With PET-OMAD-S (machine-learned potential), we obtain for rorisite (CaFCl) (P4/nmm, tetragonal) (+2.4% biaxial strain in the (001) plane, other dimensions held) (remark: without LO-TO splitting) a highest Γ-point phonon frequency of 315 cm-1.
With PET-OMat-S (machine-learned potential), we obtain for Ag1 I1 Ni2 O6 (R3, rhombohedral) (remark: not the ground state; without LO-TO splitting) a highest Γ-point phonon frequency of 614 cm-1.
With PET-OMat-S (machine-learned potential), we obtain for Au1 Co2 Sn1 (P4/mmm, tetragonal) (+2% biaxial strain in the (100) plane) (remark: without LO-TO splitting) a highest Γ-point phonon frequency of 212 cm-1.
Calculations on Pt4 Ru1 Zn1 (P4/mmm, tetragonal) with hybrid DFT (HSE06) (remark: without LO-TO splitting) yield a highest Γ-point phonon frequency of 227 cm-1.
With Stillinger-Weber (force field), we obtain for CdZnSe2 (P3m1) (-2.4% biaxial strain in the (0001) plane) (remark: without LO-TO splitting) a highest Γ-point phonon frequency of 326 cm-1.
With MACE-MPA-0 (machine-learned potential), we obtain for Mo1 N3 Zr4 (P6_3/mmc, hexagonal) (remark: without LO-TO splitting) a highest Γ-point phonon frequency of 452 cm-1.
With PET-MAD-S 1.6 (machine-learned potential), we obtain for Br2 Cs1 I4 Rb1 (R-3m, rhombohedral) (remark: without LO-TO splitting) a highest Γ-point phonon frequency of 150 cm-1.
With PET-OMat-S (machine-learned potential), we obtain for IrCoNi2Al4 (Amm2) (remark: without LO-TO splitting) a highest Γ-point phonon frequency of 408 cm-1.
With PET-OMat-S (machine-learned potential), we obtain for TiPd4Ge3 (I4/mmm) (remark: without LO-TO splitting) a highest Γ-point phonon frequency of 212 cm-1.
Calculations on CoPdPt6Ni6 (Cm) with MACE-MPA-0 (machine-learned potential) (remark: without LO-TO splitting) yield a highest Γ-point phonon frequency of 263 cm-1.
Calculations on Hg2 Sb1 Zr1 (I-4m2, tetragonal) with DFT (r2SCAN) (remark: without LO-TO splitting) yield a highest Γ-point phonon frequency of 130 cm-1.
With PET-OMat-S (machine-learned potential), we obtain for Co1 Pd2 Re1 (I4/mmm, tetragonal) (remark: without LO-TO splitting) a highest Γ-point phonon frequency of 252 cm-1.